## CaCdPb [P-62m, hexagonal]
DFT (r2SCAN) results
lattice constant a: 7.799 Å
lattice constant c: 4.750 Å
density: 7.161 g/cm³
mean distance to the nearest neighbour: 3.100 Å
shortest distance between two atoms: 2.974 Å

## IrAl3(001) slab [Cmcm, orthorhombic], 8.4 Å film
DFT (r2SCAN) results
work function: 4.29 eV

## CaYRhPd [F-43m], Ni substituting for Pd, 1 in 8
DFT (r2SCAN) results
substitution energy: 1.39 eV

## Fe2Co3Pt4 [C2/m, monoclinic]
PBEsol+SOC results
density of states within about 0.2 eV of the Fermi level: 0.966 states/eV per atom
largest spin moment on one atom: 2.854 μB
largest orbital moment on one atom, in size: 0.070 μB

## RuIr2Cu2Al4(100) slab [I-4m2, tetragonal], 6.1 Å film
DFT (PBEsol) results
density of states within about 0.2 eV of the Fermi level: 0.597 states/eV per atom

## KNa2SbCl6 [R3, rhombohedral], V_Cl^0 center (4-fold site), 30-atom cell, from the pure elements
DFT (PBEsol) results
formation energy: 2.76 eV

## Au2SbTe(11-20) slab [R-3m, rhombohedral], 8.1 Å film
r²SCAN+SOC results
surface energy: 0.54 J/m2

## Sr2Pd2Ga(100) slab [Immm, orthorhombic], 8.6 Å film
hybrid DFT (HSE06) results
density of states within about 0.2 eV of the Fermi level: 0.532 states/eV per atom